Within MACE-MPA-0 (machine-learned potential), a Si atom occupying a N lattice site (next to 3 Al and 1 Ga) in trigonal AlGa5N3P3 (P3m1, trigonal) (1/9 substitution) is found to have a substitution energy of 2.1 eV.

Within r2SCAN+D3(BJ), an As atom occupying a S lattice site (site 2 of 4) in monoclinic MoW3S4Te4 (Pm, monoclinic) (1/8 substitution) is found to have a substitution energy of 1.5 eV.

Within r2SCAN+rVV10, Cu at a substitutional site in cubic elemental iron (Fm-3m, cubic) (1/27 substitution) (remark: doubtful: the cells may be in different spin or electronic states, so their differences needn't come from the stated change) is found to have a substitution energy of -15.5 eV.

Within DFT-r2SCAN, a Sb atom occupying a Pb lattice site in hexagonal Pb3La5 (P63/mcm, hexagonal) (1/12 substitution) is found to have a substitution energy of -1.1 eV.

A Br atom occupying a S lattice site in rhombohedral Sb2STe2 (R3m, rhombohedral) (1/7 substitution) was studied in PBE+D3(BJ), where its substitution energy equals -0.1 eV.

Within DFT-r2SCAN, Sb substituting for W in TaWSSe3 (P3m1) (1 in 4) (remark: doubtful: it includes the strain energy of another functional's geometry) is found to have a substitution energy of 3.8 eV.

Mg substituting for Ti in ScTiN2 (Pmmn) (1 in 8) was studied in TPSS (remark: doubtful: it includes the strain energy of another functional's geometry), where its substitution energy equals 1.5 eV.

Within SevenNet-l3i5 (machine-learned potential), a Ge atom occupying a Sb lattice site in hexagonal CuSrSb (P63/mmc, hexagonal) (1/8 substitution) is found to have a substitution energy of 0.7 eV.

Within DFT-PBE, a W atom occupying a Nb lattice site in cubic NbTaNaKO6 (F-43m, cubic) (1/4 substitution) (remark: doubtful: it includes the strain energy of another functional's geometry) is found to have a substitution energy of 1.9 eV.

Within DFT (LDA), a P atom occupying a C lattice site in rocksalt hafnium(IV) carbide (Fm-3m, cubic) (1/16 substitution) (remark: doubtful: it includes the strain energy of another functional's geometry) is found to have a substitution energy of 0.5 eV.

Within DFT-PBEsol, a Sn atom occupying a Sb lattice site in pyrargyrite (silver orthothioantimonite) (R3c, rhombohedral) (1/6 substitution) (remark: doubtful: it includes the strain energy of another functional's geometry) is found to have a substitution energy of -0.1 eV.

Within DFT-r2SCAN, an Al atom occupying a Pt lattice site (next to 6 Se) in trigonal PtSSe (P3m1, trigonal) (1/8 substitution) (remark: doubtful: it includes the strain energy of another functional's geometry) is found to have a substitution energy of -0.7 eV.

Within rSCAN, an Au atom occupying an Ir lattice site in A15 IrMo3 (1/8 substitution) (remark: doubtful: it includes the strain energy of another functional's geometry) is found to have a substitution energy of 1.3 eV.

Within DFT-PBEsol, a N atom occupying an O lattice site in NaCl-type lanthanum monoxide (1/16 substitution) is found to have a substitution energy of 2.7 eV.

Within DFT (LDA), Ga substituting for Mn in rhodochrosite (MnCO3) (R-3c) (1 in 8) (remark: doubtful: it includes the strain energy of another functional's geometry) is found to have a substitution energy of 1.5 eV.

An Y atom occupying a Zr lattice site in tetragonal TiZrSr2O6 (I4/m, tetragonal) (1/4 substitution) was studied in DFT-PBEsol, where its substitution energy equals 3.0 eV.

A Sb atom occupying a Sn lattice site (site 2 of 2) in trigonal Sn2TiS3Se3 (P3m1, trigonal) (1/8 substitution) was studied in DFT (LDA) (remark: doubtful: it includes the strain energy of another functional's geometry), where its substitution energy equals 0.8 eV.

A Cl atom occupying a Se lattice site in trigonal SnPbSSe (P3m1, trigonal) (1/9 substitution) was studied in PET-OMat-S (machine-learned potential) (remark: doubtful: it includes the strain energy of another functional's geometry), where its substitution energy equals -0.7 eV.

A Br atom occupying a Te lattice site (3-fold site) in monoclinic PdPtTe2S2 (Pm, monoclinic) (1/8 substitution) was studied in PET-OMat-S (machine-learned potential) (remark: doubtful: it includes the strain energy of another functional's geometry), where its substitution energy equals 0.1 eV.

Within DFT-PBE, a Ti atom occupying a vanadium lattice site (5-fold site) in trigonal VAlC2 (P3m1, trigonal) (+2% biaxial strain in the (0001) plane (indexed on the ordered cell), 1 in 8) (remark: doubtful: it includes the strain energy of another functional's geometry) is found to have a substitution energy of -0.5 eV.

Within DFT-PBE, a Hf atom occupying a Nb lattice site in tetragonal CrW2NbP2 (P4mm, tetragonal) (1/4 substitution) is found to have a substitution energy of 0.0 eV.

Sb substituting for Pb in PbSn2SSe2 (P3m1) (1 in 4) was studied in AM05 (remark: doubtful: it includes the strain energy of another functional's geometry), where its substitution energy equals 1.2 eV.

Cd substituting for Zn in ZnN2H4Se (P21) (1 in 4) was studied in DFT-r2SCAN, where its substitution energy equals 0.4 eV.

Within SevenNet-0 (machine-learned potential), a Ce atom occupying an Y lattice site in tetragonal Ru2YSi2 (I4/mmm, tetragonal) (1/5 substitution) is found to have a substitution energy of 0.1 eV.